First-principles data

Within rVV10, the neutral point defect Cu_i in W2V2S5Te3 in P3m1, trigonal (36-atom cell) is found to have a DOS within ~0.4 eV of E_F of 0.412 states/eV per atom, a spin polarization near E_F of -21.33 %, a total magnetization of the cell of 3.445 Bohr magnetons and a largest on-site spin moment of 0.627 Bohr magnetons.
Within DFT (r2SCAN), the point defect Fe_Ni in Co6PtNi2Al3 in P-1, triclinic (1 in 4) is found to have a DOS within ~0.4 eV of E_F of 0.737 states/eV per atom, a spin polarization near E_F of -56.75 %, a total magnetization of the cell of 24.62 Bohr magnetons and a largest on-site spin moment of 2.958 Bohr magnetons.
Mg2NbSb3 in Cmcm, orthorhombic was studied in DFT (r2SCAN) (remark: doubtful), where its optical constant n at 589 nm equals 2.981.
The (010) surface of TlGaO2 in Ima2 (8.0 Å film) was studied in hybrid DFT (HSE06), where its nearest-neighbor distance averaged over all atoms equals 1.984 Å, its film thickness (nucleus to nucleus) equals 6.601 Å and its minimum atomic pair distance r_min equals 1.744 Å.
ordered PbS0.4Te0.6 in C2/m, monoclinic was studied in hybrid DFT (HSE06), where its computed largest energy gap near the Fermi level equals 1.007 eV and its computed ε(lowest unoccupied) − ε(highest occupied) equals 1.007 eV.
Within hybrid DFT (HSE06), the point defect Zn_Mg in BaMgF4 in Cmc21, orthorhombic (1 in 4) is found to have a lattice parameter along the a axis of 4.132 Å, a length of lattice vector b of 14.74 Å, a length of lattice vector c of 5.870 Å, an average distance from the dopant site to its 6 nearest neighbors of 2.049 Å and a relative variation of the volume per atom of 0.804 %.
Within r²SCAN+SOC, CaAu6Si2 in P4/mmm, tetragonal is found to have a DOS within ~0.4 eV of E_F of 0.290 states/eV per atom.
Within DFT (r2SCAN), the neutral point defect v_Pd (site 1 of 3) in Fe2Pd5Au in Pbam, orthorhombic (32-atom cell) is found to have an average nearest-neighbor outward relaxation at the defect site of -0.050 Å and a maximum atomic displacement in the host lattice of 0.115 Å.
Within DFT (LDA), Ti3FeN (1 1 0) in Cmcm, orthorhombic (5.7 Å film) is found to have a computed electronic band gap of 0.00 eV.
Within HSE12s, RhCo2NiAg2 in P1 (remark: doubtful: the cells may be in different spin or electronic states, so their differences needn't come from the stated change) is found to have a largest on-site spin moment of 2.475 Bohr magnetons.
The point defect Pd_Ni in PtNiCu2 in I4/mmm, tetragonal (1 in 8) was studied in DFT (PBEsol), where its ΔE_sub equals -0.09 eV.
Within HISS, the neutral point defect v_C (site 3 of 5) in Ti2Zr2MoC5 in R3m, rhombohedral (40-atom cell) is found to have a DOS within ~0.4 eV of E_F of 0.187 states/eV per atom.
Within DD-RSH-CAM, Ir substituting for Ge in half-Heusler TiPtGe in F-43m (1 in 8) (remark: doubtful: the moment doesn't fit the electron count, so bands are partly filled on this k-mesh) is found to have a computed largest energy gap near the Fermi level of 0.368 eV, a computed ε(lowest unoccupied) − ε(highest occupied) of 0.000 eV, a total magnetization of the cell of 0.750 Bohr magnetons and a largest on-site spin moment of 0.818 Bohr magnetons.
The point defect Se_Cl (next to 1 Au) in Cs2CuAuCl6 in I4/mmm, tetragonal (1 in 18) was studied in AM05+U, where its total magnetization of the cell equals 1 Bohr magnetons and its largest on-site spin moment equals 0.466 Bohr magnetons.
Al2PN in P4/mmm, tetragonal was studied in hybrid DFT (HSE06) (remark: doubtful: it includes the strain energy of another functional's geometry), where its excess enthalpy over a mechanical mixture of Fm-3m AlN and Fm-3m AlP equals 659.5 meV atom⁻¹.
CaNb2O6 (0 1 0) in C2/m, monoclinic (5.7 Å film) was studied in HSE12s (remark: doubtful: it includes the strain energy of another functional's geometry), where its surface formation energy equals 1.01 J/m².
A neutral Hf vacancy in Tl2PbHfSe4 in C2/c (32-atom cell, from the pure elements) was studied in hybrid DFT (HSE06) (remark: doubtful: it includes the strain energy of another functional's geometry), where its formation enthalpy equals 7.12 eV.
A (001) surface slab of SrCuSn2 (about 9 Å thick, with Ge for the outermost Sn) was studied in hybrid DFT (HSE06), where its vacuum work function equals 3.96 eV.
Ca3PbH2 in Cmcm, orthorhombic was studied in BEEF-vdW (remark: doubtful: it includes the strain energy of another functional's geometry), where its ΔE_f equals -0.57 eV atom⁻¹.
Fe13Si3 in Pm-3m was studied in PBEsol+DMFT, where its max. long-lived d moment (PM state) equals 2.203 Bohr magnetons and its largest instantaneous d-electron local moment equals 2.522 Bohr magnetons.
CsVS3 (1 0 0) in P-1, triclinic (10.3 Å film) was studied in DFT (PBEsol), where its largest on-site spin moment equals 0.720 Bohr magnetons.
Within PET-MAD-S 1.6+D3(BJ) (machine-learned potential), Rb2ZrCl4Br2 in I4/m is found to have a lowest zone-center optical phonon frequency (negative if imaginary) of 33.15 cm^-1.
A (110) surface slab of Ca4ZrPd5 (about 10 Å thick ({110} on the underlying cubic axes), with Cd for the outermost Ca) was studied in hybrid DFT (HSE06), where its vacuum work function equals 3.98 eV.
BaSrPbV2O8 in R3m was studied in DFT (PBEsol), where its computed electronic band gap equals 3.50 eV.